Calculated properties

[DFT-PBE] Ge₂NiPt(010) surface [Pmc2₁], 11.9-Å-thick slab: density of states within about 0.2 eV of the Fermi level = 0.508 states/eV per atom